Computed values

Task: estimate the HISS result for CoPt2 (100) (#139) (5.4 Å thick layer).
Answer: density of states within about 0.2 eV of the Fermi energy 0.285 states/eV per atom, spin polarization P close to the Fermi level 28.88 % and highest spin moment of any atom 2.491 μ_B

Task: estimate the HSE06 result for TiPt3 (#139).
Answer: density of states within about 0.2 eV of the Fermi energy 0.365 states/eV per atom and mean carrier speed at the Fermi energy 5.331 10⁵ m/s